HSE06+D3 run on Cd3 S1 Te2 (P3m1, trigonal) finished: magnetic moment per atom = 0.00 μ_B/atom
r2SCAN+rVV10 run on defect chalcopyrite CdAl2Se4 finished: magnetic moment per atom = 0.00 μ_B/atom
r2SCAN+rVV10 run on S1 Se1 Sn2 (P21/c, monoclinic) finished: compression modulus = 31 GPa
r2SCAN+U run on Cr1 O6 P2 (C2/c, monoclinic) finished: D_calc = 3.24 g/cm3, E_hull (compound itself excluded from the hull) = 79 meV/atom
r2SCAN meta-GGA run on Sb1 Si1 Te3 (R-3, rhombohedral) finished: D_calc = 5.18 g/cm3, E_hull (compound itself excluded from the hull) = -22 meV/atom, E_coh per atom = 2.95 eV atom⁻¹
r2SCAN+rVV10 run on NaSb3O4Br2 (Amm2) finished: rigidity modulus = 32 GPa, Young's modulus E = 81 GPa
r2SCAN, with HSE06's ε∞ run on Mg1 O3 V1 (Cmcm, orthorhombic) finished: highest phonon frequency at Γ with the non-analytical term correction = 1086 1/cm, zero-frequency birefringence = 0.442
r2SCAN+rVV10 run on Ba10 Ge7 O3 (P-6m2, hexagonal) finished: width of the spectral range with hyperbolic behavior = 0.17 eV, chroma C* = 6, CIE L* = 64.1, red–green coordinate a* = -5, b* value = -2, smallest eigenvalue of the plasma frequency tensor = 0.74 eV
r2SCAN, harmonic run on AlB2-type YB2 (P6/mmm) finished: upper limit of the r2SCAN phonon spectrum = 683 1/cm, r2SCAN minimum phonon frequency ω_min over cell-doubling modes (< 0 if imaginary) = 148 1/cm, r2SCAN first phonon gap ω_top/ω_bottom (no gap = 1) = 1.32, r2SCAN harmonic volumetric specific heat at 298 K = 2.454 MJ/(m³·K)
r2SCAN+rVV10 run on (100) I1 N1 Zn2 surface (Pnma, orthorhombic) (remark: perhaps lowered by a distortion) finished: specific surface energy = 0.90 J m⁻²
r2SCAN meta-GGA run on (103) Fe1 Ga1 Mn1 surface (P4/nmm, tetragonal) finished: E_vac − EF = 4.45 eV
r2SCAN+U run on H1 Na1 O8 P2 Ti1 (Pc, monoclinic) finished: calculated VBM–CBM gap = 3.18 eV
r2SCAN meta-GGA run on AgRhTe4 (P2/m) finished: mean atomic volume = 27.1 A^3/atom
HSE06 hybrid DFT run on Ge1 Li2 Mg1 Te4 (I-4, tetragonal) finished: mean atomic volume = 31.3 A^3/atom
r2SCAN meta-GGA run on double perovskite Sr2MgOsO6 finished: D_calc = 6.61 g/cm3, E_hull (compound itself excluded from the hull) = -50 meV/atom, E_coh per atom = 5.50 eV atom⁻¹, N(EF) = 0.34 per eV per atom
r2SCAN meta-GGA run on (100) Cu1 In3 Se5 surface (P1, triclinic) finished: specific surface energy = 0.46 J m⁻²
r2SCAN+U run on O4 Ti1 V2 (Cmmm, orthorhombic) finished: max. atomic moment = 2.11 Bohr magnetons, magnetic polarization J = 0.00 T, E(lowest non-FM order) − E(FM) = -213 meV per magnetic atom
r2SCAN meta-GGA run on (100) Co4 Ga3 V1 surface (I4/mmm, tetragonal) finished: E_vac − EF = 4.74 eV
strained cells' levels (r2SCAN, without spin-orbit coupling) run on wurtzite MgSe (P63mc) finished: conduction-band deformation potential = 3.2 eV
Boltzmann equation in r2SCAN run on K4IrO4 (C2/m) finished: coherence fraction κC/(κP + κC) at 300 K from r2SCAN BTE calculations = 14.85 %, mode-averaged phonon linewidth normalized by frequency at 300 K with the r2SCAN meta-GGA = 5.2 %
r2SCAN+rVV10 run on (001) Ca3 O12 Ti4 Y1 surface (Pm, monoclinic) finished: specific surface energy = 1.51 J m⁻²
HSE06 hybrid DFT run on As1 Be1 P1 Si1 (I212121, orthorhombic) finished: calculated minimum direct energy gap = 1.72 eV
r2SCAN meta-GGA run on (107) As2 Ca2 Mn1 O2 Zn2 surface (I4/mmm, tetragonal) finished: specific surface energy = 0.75 J m⁻²
r2SCAN, with independent particles run on orthorhombic CrB finished: film k at 193 nm = 2.23, refractive index n of the film at 193 nm = 1.85
r2SCAN meta-GGA run on stannite Cu2HgGeTe4 (I-42m, tetragonal) finished: r2SCAN electron-phonon coupling constant λ at a doping of 0.1 holes per atom = 0.25, r2SCAN ωln for hole doping of 0.1 per atom = 8.4 meV, superconducting Tc from an anisotropic r2SCAN calculation at a hole concentration of 0.1 per atom = 0.0 K, r2SCAN superconducting transition temperature at a doping of 0.1 holes per atom = 0.0 K
r2SCAN+U run on double perovskite Ba2MnMoO6 (Fm-3m) finished: r2SCAN+U BTE phonon MFP at 50% thermal conductivity accumulation at 300 K = 9.0 nm, 4-phonon to total scattering rate ratio τ_4ph⁻¹/τ_tot⁻¹ for heat-carrying modes (phonon BTE, r2SCAN+U, 300 K) = 14.4 %
r2SCAN+rVV10 run on (21-30) As2 Ba3 N2 Sr3 surface (P63/mmc, hexagonal) (remark: may be polar) finished: specific surface energy = 0.74 J m⁻²
linear response in r2SCAN run on Ca2 N1 (R-3m, rhombohedral) finished: electron-phonon coupling constant = 0.10
HSE06+D3 run on AlTe (P63/mmc) finished: magnetic moment per atom = 0.00 μ_B/atom
strained cells' levels (r2SCAN, without spin-orbit coupling) run on MgAl2SiN4 (Pmn21), temperature: 900, bands: hse06, carriers: holes, doping: 19 finished: hole deformation potential = 3.6 eV
r2SCAN's bands fitted to HSE06's (with spin-orbit coupling) run on As1 Mg1 P1 Sn1 (I212121, orthorhombic) finished: SOC-included HSE06 gap of the input bands = 1.70 eV
r2SCANh run on TiO2-II (Pbcn, orthorhombic) finished: magnetic moment per atom = 0.00 μ_B/atom